{"compound": "a-Ga-Zn-O (cation ratio Ga:Zn = 1:2)", "system": "O atom (bonded to 1 Ga and 3 Zn; 2.75 Å from the defect) at an O vacancy holding one H (charge -1; as H on metal; the missing O was bonded to 4 Zn; nearest metals Zn at 1.8 Å, Zn at 1.8 Å, Zn at 2.0 Å, Zn at 2.2 Å and Ga at 3.1 Å)", "method": "r2SCAN meta-GGA", "remark": "such values missed their lab check; a learned potential made the glass; it may ionize in a larger cell; metals trap two of the electrons, and in HSE06 such forms are almost never as stable as charge +1", "quadrupole coupling C_Q of ¹⁷O [MHz]": -2.95, "field-gradient asymmetry η": 0.49}
{"compound": "amorphous In-Ga oxide (In:Ga = 1:1)", "system": "O atom (bonded to 3 In and 1 Ga; 3.37 Å from the defect) at interstitial H (charge +1; as a hydroxyl; nearest metals In at 2.5 Å, Ga at 2.7 Å, In at 2.7 Å, In at 2.8 Å and Ga at 2.9 Å)", "method": "r2SCAN meta-GGA", "remark": "such values missed their lab check; a learned potential made the glass", "quadrupole coupling C_Q of ¹⁷O [MHz]": 2.31, "field-gradient asymmetry η": 0.53}
{"compound": "a-In-Zn-O (cation ratio In:Zn = 5:1)", "system": "O atom (bonded to 4 In; 3.49 Å from the defect) at an O vacancy holding one H (charge +1; as H on metal; the missing O was bonded to 3 In; nearest metals In at 2.0 Å, In at 2.3 Å, In at 2.3 Å, Zn at 3.0 Å and In at 3.4 Å)", "method": "r2SCAN meta-GGA", "remark": "such values missed their lab check; a learned potential made the glass", "quadrupole coupling C_Q of ¹⁷O [MHz]": 2.59, "field-gradient asymmetry η": 0.41}
{"compound": "amorphous Ga-Zn oxide (Ga:Zn = 1:5)", "system": "O atom (bonded to 1 Ga and 3 Zn at 1.84 to 2.07 Å), defect-free, quenched sample 4", "method": "r2SCAN with semicore states", "remark": "such values missed their lab check; a learned potential made the glass", "quadrupole coupling C_Q of ¹⁷O [MHz]": 2.99}
{"compound": "low-density amorphous structure of InGaZnO4 at 4.75 grams per cubic centimetre", "system": "O atom (bonded to 1 Ga and 2 Zn; 3.34 Å from the defect) at interstitial H (charge -1; as a hydroxyl; nearest metals In at 2.5 Å, Zn at 2.7 Å, Zn at 2.7 Å, In at 3.6 Å and Ga at 3.6 Å)", "method": "HSE06 on r2SCAN geometries", "remark": "such values missed their lab check; a learned potential made the glass; metals trap two of the electrons, and in HSE06 such forms are almost never as stable as charge +1", "quadrupole coupling C_Q of ¹⁷O [MHz]": -4.34}
{"compound": "amorphous In-Ga-Zn oxide (In:Ga:Zn = 2:3:1)", "system": "O atom (bonded to 1 In and 3 Ga; 3.67 Å from the defect) at interstitial H (charge -1; as a hydroxyl; nearest metals Ga at 2.3 Å, In at 2.7 Å, In at 2.8 Å, In at 3.1 Å and Ga at 3.2 Å)", "method": "LAK on r2SCAN geometries", "remark": "such values missed their lab check; a learned potential made the glass; it may ionize in a larger cell; metals trap two of the electrons, and in HSE06 such forms are almost never as stable as charge +1", "quadrupole coupling C_Q of ¹⁷O [MHz]": 3.16}
{"compound": "a-InGaZnO (In:Ga:Zn = 1:1:2)", "system": "O atom (bonded to 3 In and 1 Zn; 3.67 Å from the defect) at interstitial H (charge +1; as a hydroxyl; nearest metals In at 2.7 Å, In at 2.8 Å, Zn at 2.9 Å, Zn at 2.9 Å and Ga at 3.1 Å)", "method": "r2SCAN meta-GGA", "remark": "such values missed their lab check; a learned potential made the glass", "quadrupole coupling C_Q of ¹⁷O [MHz]": -2.14, "field-gradient asymmetry η": 0.50}
{"compound": "a-In-Zn-O (cation ratio In:Zn = 1:2)", "system": "O atom (bonded to 2 In and 1 Zn; to 3 In and 1 Zn without the defect; 2.79 Å from the defect) at an O vacancy (charge +2; the missing O was bonded to 2 In and 2 Zn; nearest metals Zn at 1.7 Å, In at 2.2 Å, In at 2.3 Å, Zn at 2.9 Å and Zn at 3.2 Å)", "method": "r2SCAN meta-GGA", "remark": "such values missed their lab check; a learned potential made the glass", "quadrupole coupling C_Q of ¹⁷O [MHz]": 2.61, "field-gradient asymmetry η": 0.57}
{"compound": "amorphous In-Ga oxide (In:Ga = 1:2)", "system": "O atom (bonded to 2 In and 2 Ga; to 1 In and 2 Ga without the defect; 3.93 Å from the defect) at an O vacancy (charge +2; the missing O was bonded to 3 In and 1 Ga; nearest metals In at 2.3 Å, In at 2.3 Å, Ga at 2.5 Å, In at 2.9 Å and Ga at 3.6 Å)", "method": "r2SCAN meta-GGA", "remark": "such values missed their lab check; a learned potential made the glass; includes a lasting rearrangement of the glass", "quadrupole coupling C_Q of ¹⁷O [MHz]": 2.80, "field-gradient asymmetry η": 0.45}
{"compound": "a-Ga-Zn-O (cation ratio Ga:Zn = 1:1)", "system": "O atom (bonded to 2 Ga and 1 Zn; 3.20 Å from the defect) at an O vacancy holding one H (charge +1; as H on metal; the missing O was bonded to 2 Ga and 1 Zn; nearest metals Ga at 1.6 Å, Ga at 2.0 Å, Zn at 2.5 Å, Zn at 3.1 Å and Zn at 3.3 Å)", "method": "LAK on r2SCAN geometries", "remark": "such values missed their lab check; a learned potential made the glass", "quadrupole coupling C_Q of ¹⁷O [MHz]": -2.93}
{"compound": "a-InGaZnO (In:Ga:Zn = 5:1:6)", "system": "O atom (bonded to 2 In and 1 Zn; 2.76 Å from the defect) at an O vacancy with one H 2.5 Å away (charge -1; as H on metal; the missing O was bonded to 3 In; the metals nearest to the vacant site are In at 1.9 Å, In at 2.2 Å, In at 2.4 Å, In at 2.5 Å and Ga at 3.6 Å)", "method": "r2SCAN meta-GGA", "remark": "such values missed their lab check; a learned potential made the glass; it may ionize in a larger cell; metals trap two of the electrons, and in HSE06 such forms are almost never as stable as charge +1; includes a lasting rearrangement of the glass", "quadrupole coupling C_Q of ¹⁷O [MHz]": 5.24, "field-gradient asymmetry η": 0.15}
{"compound": "amorphous In-Ga-Zn oxide (In:Ga:Zn = 1:3:2)", "system": "O atom (bonded to 1 Ga and 3 Zn; 2.54 Å from the defect) at an O vacancy (charge 0; the missing O was bonded to 3 Ga; nearest metals Ga at 1.6 Å, Ga at 2.5 Å, Zn at 2.6 Å, Ga at 2.6 Å and Ga at 3.3 Å)", "method": "HSE06 on r2SCAN geometries", "remark": "such values missed their lab check; a learned potential made the glass", "quadrupole coupling C_Q of ¹⁷O [MHz]": -3.99}
{"compound": "Ga2O3 in the amorphous phase", "system": "O atom (bonded to 3 Ga; 4.00 Å from the defect) at an O vacancy (charge +2; the missing O was bonded to 3 Ga; nearest metals Ga at 1.7 Å, Ga at 2.1 Å, Ga at 2.8 Å, Ga at 3.1 Å and Ga at 3.6 Å)", "method": "LAK on r2SCAN geometries", "remark": "such values missed their lab check; a learned potential made the glass; includes a lasting rearrangement of the glass", "quadrupole coupling C_Q of ¹⁷O [MHz]": 5.38}
{"compound": "a-InGaZnO (In:Ga:Zn = 3:2:1)", "system": "O atom (bonded to 2 Ga and 1 Zn; 2.99 Å from the defect) at an O vacancy with one H 2.9 Å away (charge -1; as H on metal; the missing O was bonded to 1 In, 1 Ga and 2 Zn; the metals nearest to the vacant site are Ga at 1.7 Å, In at 1.9 Å, Zn at 2.2 Å, Zn at 2.3 Å and In at 3.6 Å)", "method": "HSE06 on r2SCAN geometries", "remark": "such values missed their lab check; a learned potential made the glass; it may ionize in a larger cell; metals trap two of the electrons, and in HSE06 such forms are almost never as stable as charge +1", "quadrupole coupling C_Q of ¹⁷O [MHz]": 6.34}
{"compound": "a-Ga-Zn-O (cation ratio Ga:Zn = 2:1)", "system": "O atom (bonded to 2 Ga and 1 Zn at 1.85 to 1.94 Å), defect-free, quenched sample 4", "method": "LAK on r2SCAN geometries", "remark": "such values missed their lab check; a learned potential made the glass", "quadrupole coupling C_Q of ¹⁷O [MHz]": 5.32}
{"compound": "a-InGaZnO (In:Ga:Zn = 4:1:1)", "system": "O atom (bonded to 2 In and 1 Ga; 2.82 Å from the defect) at interstitial H (charge -1; as a hydroxyl; nearest metals Ga at 2.4 Å, In at 2.7 Å, In at 2.7 Å, In at 2.9 Å and In at 3.1 Å)", "method": "HSE06 on r2SCAN geometries", "remark": "such values missed their lab check; a learned potential made the glass; metals trap two of the electrons, and in HSE06 such forms are almost never as stable as charge +1; includes a lasting rearrangement of the glass", "quadrupole coupling C_Q of ¹⁷O [MHz]": 5.43}
{"compound": "a-In-Zn-O (cation ratio In:Zn = 1:1)", "system": "O atom (bonded to 4 In; 3.78 Å from the defect) at interstitial H (charge -1; as a hydroxyl; nearest metals In at 2.5 Å, In at 2.7 Å, In at 2.8 Å, In at 2.8 Å and In at 3.1 Å)", "method": "LAK on r2SCAN geometries", "remark": "such values missed their lab check; a learned potential made the glass; it may ionize in a larger cell; metals trap two of the electrons, and in HSE06 such forms are almost never as stable as charge +1", "quadrupole coupling C_Q of ¹⁷O [MHz]": -2.97}
{"compound": "a-Ga-Zn-O (cation ratio Ga:Zn = 5:1)", "system": "O atom (bonded to 3 Ga and 1 Zn; to 2 Ga and 1 Zn without the defect; 3.84 Å from the defect) at interstitial H (charge +1; as a hydroxyl; nearest metals Ga at 2.3 Å, Ga at 2.4 Å, Ga at 2.7 Å, Ga at 2.9 Å and Ga at 3.0 Å)", "method": "r2SCAN meta-GGA", "remark": "such values missed their lab check; a learned potential made the glass", "quadrupole coupling C_Q of ¹⁷O [MHz]": 3.80, "field-gradient asymmetry η": 0.29}
{"compound": "a-In-Zn-O (cation ratio In:Zn = 2:1)", "system": "O atom (bonded to 3 In and 1 Zn at 2.10 to 2.19 Å), defect-free, quenched sample 3", "method": "r2SCAN with semicore states", "remark": "such values missed their lab check; a learned potential made the glass", "quadrupole coupling C_Q of ¹⁷O [MHz]": 3.36}
{"compound": "a-InGaZnO (In:Ga:Zn = 4:2:3)", "system": "O atom (bonded to 4 Zn; 3.37 Å from the defect) at an O vacancy with one H 2.7 Å away (charge -1; as H on metal; the missing O was bonded to 1 In, 1 Ga and 1 Zn; the metals nearest to the vacant site are Zn at 1.8 Å, In at 1.8 Å, In at 2.8 Å, In at 2.9 Å and Ga at 3.1 Å)", "method": "r2SCAN meta-GGA", "remark": "such values missed their lab check; a learned potential made the glass; metals trap two of the electrons, and in HSE06 such forms are almost never as stable as charge +1", "quadrupole coupling C_Q of ¹⁷O [MHz]": -3.10, "field-gradient asymmetry η": 0.48}
{"compound": "a-In-Ga-O (cation ratio In:Ga = 1:5)", "system": "O atom (bonded to 2 In and 1 Ga; 3.66 Å from the defect) at interstitial H (charge -1; as a hydroxyl; nearest metals Ga at 2.3 Å, Ga at 2.6 Å, In at 2.7 Å, Ga at 2.8 Å and Ga at 3.1 Å)", "method": "r2SCAN meta-GGA", "remark": "such values missed their lab check; a learned potential made the glass; metals trap two of the electrons, and in HSE06 such forms are almost never as stable as charge +1", "quadrupole coupling C_Q of ¹⁷O [MHz]": 4.22, "field-gradient asymmetry η": 0.43}
{"compound": "In2O3 in the amorphous phase", "system": "O atom (bonded to 3 In at 2.04 to 2.13 Å), defect-free, quenched sample 7", "method": "LAK on r2SCAN geometries", "remark": "such values missed their lab check; a learned potential made the glass", "quadrupole coupling C_Q of ¹⁷O [MHz]": 4.79}
{"compound": "amorphous In-Ga-Zn oxide (In:Ga:Zn = 2:1:1)", "system": "O atom (bonded to 2 In, 1 Ga and 1 Zn; 2.76 Å from the defect) at an O vacancy (charge 0; the missing O was bonded to 1 In and 2 Ga; nearest metals Ga at 1.1 Å, Ga at 1.7 Å, In at 2.6 Å, In at 3.0 Å and Zn at 3.3 Å)", "method": "HSE06 on r2SCAN geometries", "remark": "such values missed their lab check; a learned potential made the glass; the sign means little, as η is near 1", "quadrupole coupling C_Q of ¹⁷O [MHz]": -3.48}
{"compound": "amorphous In-Ga oxide (In:Ga = 2:1)", "system": "O atom (bonded to 3 In and 1 Ga; 3.37 Å from the defect) at an O vacancy (charge +2; the missing O was bonded to 3 In; nearest metals In at 2.2 Å, In at 2.3 Å, In at 2.5 Å, In at 3.4 Å and In at 3.4 Å)", "method": "HSE06 on r2SCAN geometries", "remark": "such values missed their lab check; a learned potential made the glass", "quadrupole coupling C_Q of ¹⁷O [MHz]": -3.73}
{"compound": "a-InGaZnO (In:Ga:Zn = 1:2:1)", "system": "O atom (bonded to 2 Ga and 1 Zn; 2.91 Å from the defect) at an O vacancy holding one H (charge -1; as H on metal; the missing O was bonded to 2 In and 1 Ga; nearest metals Zn at 1.6 Å, Ga at 1.7 Å, In at 2.3 Å, In at 2.5 Å and In at 3.7 Å)", "method": "HSE06 on r2SCAN geometries", "remark": "such values missed their lab check; a learned potential made the glass; metals trap two of the electrons, and in HSE06 such forms are almost never as stable as charge +1", "quadrupole coupling C_Q of ¹⁷O [MHz]": -5.27}
{"compound": "a-In-Ga-O (cation ratio In:Ga = 3:1)", "system": "O atom (neighbours In at 2.07 Å (which has 6 O), In at 2.10 Å (4 O), In at 2.11 Å (5 O); 2.62 Å from the defect) at an O vacancy holding one H (charge -1; as H on metal; the missing O was bonded to 4 In; nearest metals In at 1.7 Å, In at 2.3 Å, In at 2.4 Å, In at 2.7 Å and In at 3.2 Å)", "method": "r2SCAN meta-GGA", "remark": "such values missed their lab check; a learned potential made the glass; it may ionize in a larger cell; metals trap two of the electrons, and in HSE06 such forms are almost never as stable as charge +1", "quadrupole coupling C_Q of ¹⁷O [MHz]": 4.18, "field-gradient asymmetry η": 0.63}
{"compound": "a-In-Zn-O (cation ratio In:Zn = 1:3)", "system": "O atom (bonded to 2 In and 2 Zn; 3.30 Å from the defect) at interstitial H (charge -1; as H on metal; nearest metals Zn at 1.7 Å, Zn at 1.8 Å, Zn at 2.4 Å, Zn at 3.0 Å and Zn at 3.3 Å)", "method": "r2SCAN meta-GGA", "remark": "such values missed their lab check; a learned potential made the glass; it may ionize in a larger cell; usually not the lowest form at this charge", "quadrupole coupling C_Q of ¹⁷O [MHz]": 2.02, "field-gradient asymmetry η": 0.40}